At the DFT (r2SCAN) level, Ba2SnTaO6 (barium tin tantalum oxide) (space group I4/m) shows an electron occupation of the 5p subshell per barium atom of 5.9, a barycentre of the filled part of the Ba 5p band referenced to the Fermi energy of -13.99 eV, an electron occupation of the 5s subshell per tin atom of 1.2, a barycentre of the filled part of the Sn 5s band referenced to the Fermi energy of -6.39 eV, an electron occupation of the 5p subshell per tin atom of 1.0 and a barycentre of the filled part of the Sn 5p band referenced to the Fermi energy of -6.91 eV.

At the DFT (r2SCAN) level, EuAu2AlSi (europium gold aluminum silicide) (space group P4/nmm) shows an electron occupation of the 5d subshell per europium atom of 1.9, a barycentre of the filled part of the Eu 5d band referenced to the Fermi energy of -3.10 eV, an electron occupation of the 4f subshell per europium atom of 6.8, a barycentre of the filled part of the Eu 4f band referenced to the Fermi energy of -0.36 eV, an electron occupation of the 5d subshell per gold atom of 9.5 and a barycentre of the filled part of the Au 5d band referenced to the Fermi energy of -5.51 eV.